Computed values

crystal  space group  system  theory  result
Hf₆GaSi  P6̄m2  -  TM  average volume per atom 19.2 Å^3/atom
InGa₄P₂As₃  Imm2  -2% [010] uniaxial strain  r2SCAN meta-GGA  electron effective mass m* 0.07 m0